Calculated properties

According to r2SCAN, Nb substituting for V in Ti2V2GeSi (P4mm) (1 in 8) has a substitutional energy of 0.36 eV. At the HSE06+D3 level, an atomically thin sheet of Nb2W2O11 (R-3m) (2-layer) shows a calculated VBM–CBM gap of 3.78 eV. According to PBEsol, a (0 1 0)-oriented surface of Pd2AsTe (P2_1/c) (16.1 Å thin film) has a surface formation energy of 0.81 J m⁻². At the r2SCAN level, Rh3Pd (I4/mmm) shows a lattice parameter a of 3.827 Å and a c-axis lattice parameter of 7.672 Å. At the HSE06 level, a (1 0 0)-oriented surface of Nb2IrSi2 (P4/mbm) (9.2 Å thin film) (remark: doubtful: it includes the strain energy of another functional's geometry) shows a surface formation energy of 2.55 J m⁻². According to HSE06, a (1 0 1)-oriented surface of Sc3Ru2Co (P4/mmm) (11.9 Å thin film) has a work function of 3.45 eV. At the PBEsol level, the point defect Bi_Ge in Li2ZnGeS4 (Pc) (1 out of 4) shows a total magnetic moment per cell of 1 μ_B and a highest spin moment of any atom of 0.155 μ_B. According to HSE06, KCO (I4/mmm) has a calculated VBM–CBM gap of 3.49 eV. At the PBEsol level, ordered Hf0.2Zr0.8Zn (P4/mmm) shows a K0 of 120 GPa. According to MACE-MPA-0 (machine-learned potential), Ca3SnPb2Hg3O6Cl6 (Cm) has a volume of 21.5 Å3/atom. At the PET-OMAD-S+D3(BJ) (machine-learned potential) level, NbSe2I2 (C2/m) (remark: doubtful: it relaxed to a cell whose proportions differ from the given one's by over 8%) shows a volume of 26.3 Å3/atom. According to r2SCAN, Mo2CoNi2Si4 (Imm2) has a formation energy per atom of -0.11 eV per atom. According to r2SCAN, a neutral Sr vacancy in BaSr2CrF8 (P-1) (36-atom cell, from the pure elements) has an E_f of 5.01 eV. At the MACE-MPA-0 (machine-learned potential) level, a (1 1 0)-oriented surface of Na2LiRhH6 (Fm-3m) (5.1 Å thin film) shows a surface formation energy of 0.48 J m⁻². According to r²SCAN+SOC, the point defect Ba_Ca in CaLaPd5P2 (P4/mmm) (1 out of 4) (remark: doubtful: it includes the strain energy of another functional's geometry) has a substitutional energy of 1.35 eV. According to HSE06, vanadium at the manganese position in MnTe2 (P-3m1) (1 out of 9) (remark: doubtful: the k-mesh, or the interpolation on it, may be too coarse) has a total magnetic moment per cell of 27.25 μ_B. According to SOGGA, the point defect Zn_Pb in rock-salt PbSe (1 out of 16) (remark: doubtful: it includes the strain energy of another functional's geometry) has a substitutional energy of 0.67 eV. At the r²SCAN+D3(BJ) level, the point defect Hf_Ti× in Hf2TiTe6 (R-3) (pure-element reservoirs, 36-atom supercell) shows an E_f of -0.53 eV. At the PBEsol level, AuAgPd2In2 (Cm) shows a volume of 17.1 Å3/atom. According to PBEsol, a (0 1 0)-oriented surface of Sr3Cu2O5 (Immm) (3.9 Å thin film) (remark: doubtful: the gap is so narrow that the bands may be crossed or inverted) has a calculated VBM–CBM gap of 0.03 eV. At the PBEsol level, the point defect Cu_Pd in CaPt3PdB (P6/mmm) (1 out of 6) shows a substitutional energy of 0.11 eV. According to r²SCAN+rVV10, the point defect Ni_Pt (site 4 of 4) in V2Pt9Au (P4/mmm) (1 out of 18) (remark: doubtful: it includes the strain energy of another functional's geometry) has a substitutional energy of 0.29 eV. According to PBEsol+DMFT, Pd substituting for Pt in LiBa2PtO6 (Fm-3m) (1 in 4) has a maximum PM-phase persistent d-shell moment of 0.066 μ_B and a maximum instantaneous local moment of a d shell of 1.122 μ_B. At the r2SCAN level, a (11-20)-oriented surface of GdTlSe2 (R-3m) (6.2 Å thin film) shows a magnetic moment per atom of 1.75 Bohr magnetons per atom.